Computed values

1. tetragonal K₂SnCl₆, -1.5% uniaxial deformation along [001]: DFT-PBE E_strained − E_unstrained 0.280 meV/atom, uniaxial stress (+ tensile, − compressive) -0.164 GPa